crystal  space group  theory  result  lab value
Rb2TeSe2  No. 36  r2SCAN+rVV10  mean atomic volume 34.5 Å³/atom  -
SrCa3Zr4O12  No. 105  PBEsol  net magnetization 0.00 μB per atom  -
NaMgCoH6  No. 216  r2SCAN  ε_∞ 4.03; min ω_opt(Γ) 155 1/cm; highest Γ-point phonon frequency including LO–TO splitting 2077 1/cm  -
SrAu3Ge  No. 129  r2SCAN  heat of formation -0.56 eV atom⁻¹  -
Ru2Al2Ge  No. 164  r2SCAN  ρ_calc 7.10 g/cm3; formation energy with respect to competing phases 217 meV per atom; cohesive energy 5.13 eV atom⁻¹; density of states at the Fermi level 0.47 per eV per atom  -
YThSbTe  No. 160  r2SCAN, for the best-conducting or the mean polarisation  lowest plasmon resonance energy (max-conductivity or avg. polarization) 15.68 eV  -
Os2BeSi  No. 123  r2SCAN  net magnetization 0.00 μB per atom  -
AgLuTe2  P-421m  r2SCAN  incompressibility 49 GPa; G-modulus 24 GPa; tensile modulus 62 GPa  -
SrCaZr2O6  No. 11  r2SCAN  ρ_calc 5.03 g/cm3; formation energy with respect to competing phases 11 meV per atom; cohesive energy 6.81 eV atom⁻¹  -
Mg6Ni16Si7  No. 225  a learned potential, at 300 K with vibrations, on a structure that the potential relaxed and DFT didn't  mean atomic volume at T = 300 K from a machine-learned force field with lattice vibrations 12.38 Å³/atom  -
Rb3(NO2)I2  C2  r2SCAN+rVV10  pressure derivative of the average refractive index (dn/dP) 30.48 10⁻³ per GPa; highest AO figure of merit for longitudinal acoustic waves 29.64 10⁻¹⁵ s³/kg; maximum Brillouin figure of merit n⁷p²/(ρv) 232.5 10⁻⁹ m² s/kg  -
Zr3TcH8  No. 221  r2SCAN  mean atomic volume 8.5 Å³/atom  -
antimony selenide iodide  No. 62  HSE06  theoretical bandgap 2.01 eV  band gap = 1.7 eV
GaSCl  No. 62  r2SCAN+rVV10  net magnetization 0.00 μB per atom  -
Zr3NiO  No. 63  r2SCAN  ρ_calc 7.21 g/cm3; formation energy with respect to competing phases -25 meV per atom; cohesive energy 6.31 eV atom⁻¹; density of states at the Fermi level 0.63 per eV per atom  -
PdRuAs2S2  P21  r2SCAN+rVV10  ρ_calc 7.02 g/cm3; cohesive energy 4.45 eV atom⁻¹  -
YCuSe2  No. 156  r2SCAN+rVV10  heat of formation -1.42 eV atom⁻¹  -
RuP6S2  No. 12  HSE06  theoretical bandgap 0.07 eV  -
rubidium hexafluoroarsenate(V)  No. 148  r2SCAN  net magnetization 0.00 μB per atom  -
strontium metatantalate  No. 123  a calculation of effective masses (r2SCAN on HSE06's structure, without spin-orbit coupling)  hole effective mass in the lightest direction 1.39 m0; maximum eigenvalue of the hole effective-mass tensor 2.39 m0; energy separation between the highest and second-highest valence bands at the VBM k-point 0.00 eV; smallest splitting between the lowest and next conduction bands near the conduction band minimum 0.08 eV; smallest energy separation to the next band among states near the valence band maximum 0.00 eV  -
AcGaGeO5  No. 55  r2SCAN  average electron effective mass 0.31 m0  -
Sc2Nb2C3  No. 166  r2SCAN+rVV10  heat of formation -0.73 eV atom⁻¹  -
Cs2SrBr4  I4/mmm  r2SCAN+rVV10  ρ_calc 3.61 g/cm3; formation energy with respect to competing phases 46 meV per atom; cohesive energy 3.53 eV atom⁻¹  -
gamma-manganese(IV) oxide  No. 12  r2SCAN  ρ_calc 5.01 g/cm3; formation energy with respect to competing phases 7 meV per atom; cohesive energy 4.97 eV atom⁻¹  MnO2 (phase not stated): cohesive energy = 1299.1 kJ/mol (enthalpy of atomisation at 298 K); MnO2 (pyrolusite, P42/mnm): density = 5 g/cm³ (specific gravity)
CaPb2PdO6  No. 65  r2SCAN  luminous transmittance in daylight (200 nm film) 4 %  -
AlGeTe3  No. 162  r2SCAN+D4  electron effective mass for density of states calculations 0.80 m0; smallest splitting between the lowest and next conduction bands near the conduction band minimum 0.01 eV; effective electron mass m_n* in the direction of lowest mass 0.29 m0; m*_e along the heaviest axis 0.83 m0; energy of the next band above the CBM at the same k-point, relative to the CBM 0.41 eV; DOS effective mass m_d* for holes 4.35 m0  -
C3HSe  No. 63  HSE06  theoretical bandgap 2.21 eV  -
Na2YbCdSb2  No. 26  r2SCAN+rVV10  heat of formation -0.72 eV atom⁻¹  -
Ba2ZrTiO6  No. 225  PBEsol  theoretical E_g (direct) 2.38 eV  -
NaGeP  No. 160  r2SCAN  heat of formation -0.34 eV atom⁻¹  -
Li2PdAt6  P-31m  r2SCAN+rVV10  heat of formation -0.53 eV atom⁻¹  -
YNiAl  No. 189  r2SCAN  solar absorptance α_s (flat surface) 41 %; Q_LSP (−ε′/ε″) at 633 nm 0.00; reflectance R at λ = 633 nm 52 %; luminous transmittance in daylight (10 nm film) 22 %; absolute reflectance anisotropy between polarizations at 633 nm 8 points; imaginary part of the interband dielectric function averaged over 800–2500 nm 28.8  -